Simulation summary

Q: What does r²SCAN give for Fe3Rh4Ti (P4/mmm)?
A: The nearest-neighbour bond length d(Fe–Rh) is 2.60 Å and the nearest-neighbour bond length d(Ti–Rh) is 2.62 Å.

Q: What does r²SCAN+rVV10 give for LaPaTe4 (P21/m)?
A: The zz component of the La electric-field-gradient tensor in its principal axis system is 2.60 ×10²¹ V/m², the η_Q(La) is 0.50, the absolute value of the nuclear quadrupole coupling constant of lanthanum is 13.0 MHz and the highest zero-field quadrupole resonance frequency of the La nuclei is 2.71 MHz.

Task: estimate the r²SCAN result for GaGe3Zr4 (Pm).
Answer: formation energy from the elements -0.86 eV per atom

Q: What does r²SCAN give for Y4Mg3Ir2 (P2/m)?
A: The interband imaginary permittivity ε″ at 3 eV is 8.2 and the interband imaginary permittivity ε″ at 5 eV is 5.4.

Q: What does r²SCAN+rVV10 shifted to the HSE06 gap give for C8H10N4O2 (P-1)?
A: The calculated absorption onset relative to the band gap is 0.03 eV, the lowest photon energy with direct absorption coefficient α_dir ≥ 10 μm⁻¹ is 2.56 eV, the absorption coefficient at 589 nm from direct transitions is 0.00 per μm and the ideal PCE at 0.5 μm absorber thickness (direct transitions only) is 11.4 %.

Q: What does r²SCAN give for Al5PdZr (P4/mmm)?
A: The mean Bader basin volume V_Bader of Zr is 16.3 Å³, the mean Bader basin volume V_Bader of Pd is 33.1 Å³ and the mean Bader basin volume V_Bader of Al is 14.1 Å³.

Q: What does r²SCAN give for Zr2NbRu5B2 (P4/mbm)?
A: The absolute value of the nuclear quadrupole coupling constant of niobium is 7.45 MHz, the highest zero-field quadrupole resonance frequency of the Nb nuclei is 1.24 MHz and the zz component of the B electric-field-gradient tensor in its principal axis system is 0.04 ×10²¹ V/m².

Q: What does r²SCAN+U give for bonattite (CuSO4·3H2O)?
A: The nearest-neighbour bond length d(H–O) is 0.98 Å, the nearest-neighbour bond length d(S–O) is 1.47 Å and the nearest-neighbour bond length d(Cu–O) is 1.95 Å.

Q: What does r²SCAN give for NbIn (I4/mmm)?
A: The mean Bader basin volume V_Bader of Nb is 18.1 Å³ and the mean Bader basin volume V_Bader of In is 24.5 Å³.

Task: estimate the r²SCAN result for Ge3Mg3Ni2 (Cmcm).
Answer: reflection dip wavelength λ_dip 490 nm and R_min at the reflectivity dip 46 %

Q: What does HSE give for Cd2CsKP2 (P-3m1)?
A: The calculated E_gap is 1.09 eV.

Q: What does r²SCAN give for Al7Ba2Si (P-4m2)?
A: The perceptual lightness L* is 82, the CIELAB a* is -1, the CIELAB b* is -2 and the CIE 1976 a,b chroma is 3.